Calculated properties

Calculations on the (11-20) surface of Ag (space group R-3m) (4.3 Å film) with r2SCAN yield a density of states within about 0.2 eV of the Fermi level of 0.300 states/eV per atom.
With PW91, we obtain for a (010) film of TaWMo (about 14 Å thick (on the ordered crystal's own axes)) a density of states within about 0.2 eV of the Fermi level of 0.652 states/eV per atom.
With PBEsol, we obtain for the (11-20) surface of W2CSi (space group P-6m2) (7.4 Å film) a density of states within about 0.2 eV of the Fermi level of 0.481 states/eV per atom.
With PBE+D3(BJ), we obtain for Co1 Se1 (space group P4/nmm, no. 129) (remark: doubtful: the average over energy may be far from the value at the Fermi level itself, and can even change the other way) a density of states within about 0.2 eV of the Fermi level of 1.145 states/eV per atom.
With RPBE, we obtain for a (0 1 0) slab of Co1 Fe1 (space group Cmmm, no. 65) (t_film = 12.0 Å) a density of states within about 0.2 eV of the Fermi level of 0.855 states/eV per atom, a spin polarisation near the Fermi level of -62.62 % and a largest spin moment on one atom of 2.869 μB.
With PBE+D3(BJ), we obtain for a sheet of ZrSnS2Se2 (space group Pm) (1 layer) a density of states within about 0.2 eV of the Fermi level of 0.179 states/eV per atom.
Calculations on a 2D slab of 1T-CrTe2 (space group P-3m1, no. 164) (2-layer stack) with LDA yield a density of states within about 0.2 eV of the Fermi level of 0.665 states/eV per atom, a spin polarisation near the Fermi level of 54.07 % and a largest spin moment on one atom of 2.458 μB.
Calculations on a sheet of CoSnCl6 (space group R3) (2 layers) with LDA yield a density of states within about 0.2 eV of the Fermi level of 0.815 states/eV per atom, a spin polarisation near the Fermi level of -99.86 % and a largest spin moment on one atom of 2.442 μB.
Calculations on ScGe (space group Cmcm) with PBEsol yield a density of states within about 0.2 eV of the Fermi level of 0.502 states/eV per atom and a mean Fermi velocity of 4.429 10⁵ m/s.
Calculations on the (100) surface of PtPdGe2 (space group Pmn21) (7.3 Å film) with PBE yield a density of states within about 0.2 eV of the Fermi level of 0.431 states/eV per atom.
With PBE, we obtain for a (100) surface slab of Si2 Ti1 Zr1 (around 8 Å in thickness, indices relative to the ordered structure's axes, outermost Ti exchanged for Ta) a density of states within about 0.2 eV of the Fermi level of 0.624 states/eV per atom.
With LDA, we obtain for a (1 0 1) slab of C16 Zr2Ni (t_film = 6.0 Å) a density of states within about 0.2 eV of the Fermi level of 1.258 states/eV per atom.
Calculations on a (0 0 1) slab of B4 Co2 Mo1 (space group Immm, no. 71) (t_film = 6.2 Å) with PBE yield a density of states within about 0.2 eV of the Fermi level of 0.648 states/eV per atom.
With r2SCAN, we obtain for a (1 0 0) slab of Pd1 Pt1 Si1 (space group I-4m2, no. 119) (t_film = 6.0 Å) a density of states within about 0.2 eV of the Fermi level of 0.196 states/eV per atom.
With PBEsol, we obtain for Cr1 P1 (space group P6_3/mmc, no. 194) a density of states within about 0.2 eV of the Fermi level of 0.587 states/eV per atom and a mean Fermi velocity of 3.629 10⁵ m/s.
Calculations on a (11-20) slab of C2 Ta1 V1 (space group R-3m, no. 166) (t_film = 6.2 Å) with PBE yield a density of states within about 0.2 eV of the Fermi level of 0.586 states/eV per atom.
With PBEsol, we obtain for a (11-20) surface slab of N1 Ti1 (ca. 7 Å thick, outermost titanium exchanged for molybdenum) a density of states within about 0.2 eV of the Fermi level of 0.671 states/eV per atom.
Calculations on the (010) surface of Al2InGaTe3Se (space group Immm) (8.8 Å film) with PBEsol yield a density of states within about 0.2 eV of the Fermi level of 0.419 states/eV per atom.
With PBEsol, we obtain for Mo2 Nb1 (space group Fmmm, no. 69) a density of states within about 0.2 eV of the Fermi level of 0.535 states/eV per atom and a mean Fermi velocity of 7.794 10⁵ m/s.
With PBE, we obtain for the (100) surface of TiNiSi2 (space group Pmmn) (7.7 Å film) a density of states within about 0.2 eV of the Fermi level of 0.546 states/eV per atom.
Calculations on a (0 0 1) slab of Pt1 Ru2 (space group Immm, no. 71) (t_film = 16.5 Å) with r²SCAN+D3(BJ)-ATM yield a density of states within about 0.2 eV of the Fermi level of 1.282 states/eV per atom.
Calculations on a 2D slab of Hf1 Se2 Te2 Ti1 (space group P2/m, no. 10) (1 ML) with LDA (remark: doubtful: the k-mesh, or the interpolation on it, may be too coarse) yield a density of states within about 0.2 eV of the Fermi level of 0.273 states/eV per atom.
With WC, we obtain for PdNiGe (space group P4/nmm) a density of states within about 0.2 eV of the Fermi level of 0.180 states/eV per atom.
Calculations on Nb1 Si4 Ti1 (space group Amm2, no. 38) with r2SCAN yield a density of states within about 0.2 eV of the Fermi level of 0.387 states/eV per atom.
Calculations on the (110) surface of Re2AlB2 (space group Cmmm) (11.7 Å film) with LDA yield a density of states within about 0.2 eV of the Fermi level of 0.485 states/eV per atom.
Calculations on MnCoGe2 (space group C2/m) with vdW-DF-cx yield a density of states within about 0.2 eV of the Fermi level of 0.666 states/eV per atom, a spin polarisation near the Fermi level of 35.06 % and a largest spin moment on one atom of 0.828 μB.
With PBE, we obtain for a (0 1 0) slab of Co1 Ni1 Si2 (space group Pmc2_1, no. 26) (t_film = 5.8 Å) a density of states within about 0.2 eV of the Fermi level of 0.768 states/eV per atom.
With r2SCAN, we obtain for the (100) surface of γ-TiCu (space group P4/nmm) (9.4 Å film) a density of states within about 0.2 eV of the Fermi level of 0.766 states/eV per atom.
With PBEsol, we obtain for a (1 1 0) slab of body-centered cubic V (t_film = 6.4 Å) a density of states within about 0.2 eV of the Fermi level of 1.690 states/eV per atom.
Calculations on the (10-10) surface of Ta2NbN3 (space group P-62m) (13.5 Å film) with PBEsol yield a density of states within about 0.2 eV of the Fermi level of 0.397 states/eV per atom.
With PBEsol, we obtain for a (1 0 0) slab of Fe1 Mn2 Sn1 (space group Ama2, no. 40) (t_film = 4.2 Å) a density of states within about 0.2 eV of the Fermi level of 0.968 states/eV per atom, a spin polarisation near the Fermi level of -56.01 % and a largest spin moment on one atom of 3.222 μB.
Calculations on a (10-10) slab of Al3 Nb1 Ti2 (space group P-3m1, no. 164) (t_film = 15.6 Å) with LDA (VWN) yield a density of states within about 0.2 eV of the Fermi level of 0.791 states/eV per atom.